Computed values

[r2SCAN+rVV10] La2AsTe (R-3m): mean atomic volume = 31.5 Å³ per atom
[r2SCAN+rVV10] Cs2Li2PbBr6 (C2/m): Li–Br nearest-neighbor distance = 2.38 Å, Pb–Br nearest-neighbor distance = 3.00 Å, Cs–Br nearest-neighbor distance = 3.61 Å
[DFT-r2SCAN] Nb3Be3Ga2 (Cmcm): reflectivity for light of wavelength 450 nm = 46 %, reflectivity for light of wavelength 550 nm = 49 %, reflectivity for light of wavelength 633 nm = 50 %, reflectivity for light of wavelength 650 nm = 50 %
[DFT-r2SCAN] CaLaPd₅P₂ (#123): (ρλ)_max (worst transport axis) = 55.8 ×10⁻¹⁶ Ω m²
[DFT-r2SCAN] Tl₂Mn₂TiS₆ (#12): EFG Vzz (Ti) = -0.58 ×10²¹ V/m², asymmetry parameter η of the Ti EFG tensor = 0.41, abs(CQ) for Ti = 3.46 MHz, position of the highest-frequency peak in the titanium NQR spectrum = 0.729 MHz
[DFT-r2SCAN] BaMg₃Rh₂ (#191): Ba 5d PDOS at EF (states/eV/Ba atom) = 0.71, Rh 4d PDOS at EF (states/eV/Rh atom) = 0.37
[DFT-r2SCAN] Y3MgAl2 (P-3m1): ΔHf = -0.36 eV atom⁻¹
[DFT-r2SCAN] InAl₇N₈ (#8): elastic tensor component C11 = 368 GPa, elastic tensor component C12 = 104 GPa, elastic tensor component C13 = 107 GPa, elastic tensor component C22 = 367 GPa, elastic tensor component C23 = 132 GPa, elastic tensor component C33 = 373 GPa
[DFT-r2SCAN] Rb2KIrF6 (C2/m): ΔHf = -2.52 eV atom⁻¹
[DFT-r2SCAN] Ba₂Cu₂Zn₃ (#12): calculated energy band gap = 0.00 eV
[DFT-r2SCAN] Ho₆Cu₁₆Al₇ (#225): C_abs/V of a small sphere in water (400–700 nm) = 22 μm²/μm³, C_abs/V of a small sphere in water (700–1350 nm) = 4.1 μm²/μm³
[DFT-r2SCAN] Eu(OH)Br (#12): hole mass along the b-axis = 50 mₑ
[r2SCAN+rVV10] MgCdTeSe (#9): hole effective mass at 14° from the normal to the bc plane = 0.35 mₑ, hole mass along the b-axis = 1.2 mₑ, m* of holes at 14° from the c-axis = 2.3 mₑ
[r2SCAN+rVV10] TaF5 (P21/c): EFG Vzz (Ta) = 57.4 ×10²¹ V/m², asymmetry parameter η of the Ta EFG tensor = 0.01, abs(CQ) for Ta = 4400 MHz, position of the highest-frequency peak in the tantalum NQR spectrum = 943 MHz
[r2SCAN+rVV10] BaAgCuSe₂ (#67): electron effective mass = 0.51 mₑ
[r2SCAN+rVV10] Pt2SnSe6 (C2/m): in-plane conduction-band effective mass = 0.46 mₑ, electron density-of-states effective mass = 0.76 mₑ, effective conduction band density of states (300 K) = 1.7e+19 cm^-3, energy difference between the first and second conduction bands = 0.49 eV, hole effective mass = 0.61 mₑ, mh* (∥ layers) = 1.6 mₑ
[r2SCAN+rVV10] Ag2SiTe2Se (Cmc21): Ag 4d orbital occupancy per atom = 9.9, Ag 4d-band center vs. VBM (occupied states) = -3.97 eV, Si 3p orbital occupancy per atom = 2.4, Te 5s orbital occupancy per atom = 1.8, Te 5s-band center vs. VBM (occupied states) = -11.34 eV, Te 5p orbital occupancy per atom = 4.5
[DFT-r2SCAN] HfAgZn₂ (#63): bandwidth of hyperbolic dispersion = 0.00 eV, average interband contribution to Im(ε) in the 800–2500 nm range = 37
[DFT-r2SCAN] KRhF4 (P21/c): r²SCAN energy gap without spin-orbit interaction = 1.38 eV
[DFT-r2SCAN] Y5Cu2Te (I4/mcm): C_abs/V of a small sphere in water (400–700 nm) = 24 μm²/μm³, C_abs/V of a small sphere in water (700–1350 nm) = 6.6 μm²/μm³
[DFT-r2SCAN] Na₂Cu₄S₃ (#12): elastic tensor component C11 = 69.1 GPa, elastic tensor component C12 = 39.2 GPa, elastic tensor component C13 = 40.9 GPa, elastic tensor component C22 = 125 GPa, elastic tensor component C23 = 32.3 GPa, elastic tensor component C33 = 94.2 GPa
[DFT-r2SCAN] Ag₃PuBr₂F₆ (#12): mean atomic volume = 19.8 Å³ per atom
[r2SCAN+rVV10] promethium(III) chloride (PmCl₃) (#194): Pm–Cl nearest-neighbor distance = 2.74 Å
[DFT-r2SCAN] Zn2InAl2 (I4/mmm) (remark: metallic, and in good metals electrons carry most of the heat): electronic contribution to the thermal conductivity at room temperature (Wiedemann–Franz law) = 93 W/m-K, K/G = 1.82, longitudinal wave velocity = 4.65 km/s, sound velocity vT (shear mode) = 2.62 km/s, vm = 2.91 km/s, Debye temperature θD = 329 K, κ_min = 0.79 W/m-K
[r2SCAN+U shifted to the HSE06 gap] HfWO₄ (#65): n∞ = 2.29, electronic part of the relative permittivity (εel) = 5.23, refractive index at a wavelength of 589 nm = 2.30, double refraction at long wavelengths = 0.078, optical anisotropy Δn (589 nm) = 0.097, direct absorption onset at α = 1 μm⁻¹ = 1.43 eV
[DFT-r2SCAN] Hf₂Zn₃In₃ (#47): plasma frequency ωp = 5.20 eV, rms electron group velocity at EF = 8.62 ×10⁵ m/s, bulk resistivity × electron mean free path = 16.5 ×10⁻¹⁶ Ω m², minimum plasma energy ħω_p = 4.86 eV, maximum plasma frequency = 5.44 eV, ρ0λ along the best axis = 14.5 ×10⁻¹⁶ Ω m²
[DFT-r2SCAN] CaSnS₂ (#31): mean atomic volume = 24.3 Å³ per atom
[DFT-r2SCAN] Y3ScFe8 (R3m): mean atomic volume = 16.1 Å³ per atom
[r2SCAN+rVV10] C₁₀H₁₂MnN₆O₂Se₂ (#14): magnetic moment per atom = 0.00 μB/atom
[r2SCAN+U+rVV10] Cs2WBr2Cl4 (I4/mmm): EFG Vzz (Br) = 27.9 ×10²¹ V/m², asymmetry parameter η of the Br EFG tensor = 0.00, abs(CQ) for Br = 209 MHz, position of the highest-frequency peak in the bromine NQR spectrum = 104 MHz, EFG Vzz (Cl) = 11.5 ×10²¹ V/m², asymmetry parameter η of the Cl EFG tensor = 0.50
[r2SCAN shifted to the HSE06 gap] BaCaSc2F10 (I4/mmm): direct absorption onset at α = 1 μm⁻¹ = 8.59 eV, calculated E_onset − Eg = 0.03 eV, direct absorption onset at α = 10 μm⁻¹ = 8.69 eV, absorption coefficient at 589 nm from direct transitions = 0.00 per μm, ideal PCE at 0.5 μm absorber thickness (direct transitions only) = 0.0 %
[r2SCAN shifted to the HSE06 gap] RbAu(SeO₄)₂ (#12): refractive index at 589 nm at 29° to the c axis = 1.73, nb(589 nm) = 1.97, refractive index at 589 nm in a direction 56° from the a axis = 2.01